Calculated properties

According to r²SCAN+rVV10, the reaction O-[C5H13O2Si]* + HfCp2Me2 → O-Hf(C5H5)2Me* + [C5H13O2Si]Me (HfCp2Me2 = bis(cyclopentadienyl)dimethylhafnium) at a full inhibitor layer of trimethoxy(propyl)silane (bound by Si(nPr)(OMe)3 + H* → SiC5H13O2* + CH4O; 2.8 per nm²) on amorphous SiO$_2$ with 4.1 OH/nm² (lateral cell area: 1.45 nm²) (remark: not checked against measurements; from a constrained structure, not a true saddle; one patch of a glass that a learned potential made; the slab has a lower form) has a transition-state energy (relative to the separated reactants) of 2.60 eV and an activation barrier (from the adsorbed state) of 3.20 eV.
According to optB88-vdW//r²SCAN+rVV10, the reaction Mo(MeCp)(CO)2(NO) → Mo(MeCp)(CO)(NO)* + CO* (Mo(MeCp)(CO)2(NO) = dicarbonyl(methylcyclopentadienyl)(nitrosyl)molybdenum) at a full inhibitor layer of butanethiol (bound by BuSH → C4H9* + S* + ½ H2; 2.7 per nm²) on bare tungsten(110) (lateral cell area: 1.48 nm²) (remark: not checked against measurements; the inhibitors move aside, over an unknown barrier; the top may be a constrained point on the way into the layer) has a transition-state energy (relative to the separated reactants) of 0.18 eV and a shift of the transition-state energy by the inhibitor (inhibited less uninhibited surface, each at its best site) of 5.75 eV.
At the r²SCAN+rVV10 level, the reaction [C4H9S]* + MoO2Cl2 → Cl* + [C4H9S]MoO2Cl* at a full inhibitor layer of butanethiol (bound by BuSH → C4H9S* + ½ H2; 5.7 per nm²) on bare ruthenium(0001) (lateral cell area: 1.57 nm²) (remark: not checked against measurements; from a constrained structure, not a true saddle; the top may be a constrained point on the way into the layer) shows a transition-state energy (relative to the separated reactants) of 1.82 eV.
At the r²SCAN+rVV10 level, the reaction O-H* + WCl5 → O-WCl4* + HCl at a full inhibitor layer of (dimethylamino)trimethylsilane (bound by SiMe3(NMe2) + H* → SiC3H9* + C2H7N; 2.7 per nm²) on amorphous Al$_2$O$_3$ with 7.2 OH/nm² (lateral cell area: 1.11 nm²) (remark: not checked against measurements; from a constrained structure, not a true saddle; one patch of a glass that a learned potential made; the slab has a lower form) shows a transition-state energy (relative to the separated reactants) of 0.71 eV, an activation barrier (from the adsorbed state) of 1.39 eV and a shift of the transition-state energy by the inhibitor (inhibited less uninhibited surface, each at its best site) of 2.12 eV.
At the optB88-vdW//r²SCAN+rVV10 level, the reaction [C4H7O2]* + Hf(NMe2)4 → NMe2* + [C4H7O2]Hf(NMe2)3 (Hf(NMe2)4 = tetrakis(dimethylamido)hafnium) at a full inhibitor layer of butanoic acid (bound by nPrCOOH + NH2* → C4H7O2* + NH3; 4.3 per nm²), less one molecule per cell, on amorphous Si$_3$N$_4$ with 4.3 NH$_2$ and 4.3 NH per 100 Å² of surface (lateral cell area: 1.16 nm²) (remark: not checked against measurements; a higher saddle may lie on the way; its edge-sharing tetrahedra may be unusually reactive; one patch of a glass that a learned potential made; the slab has a lower form) shows a transition-state energy (relative to the separated reactants) of 1.96 eV and an activation barrier (from the adsorbed state) of 2.93 eV.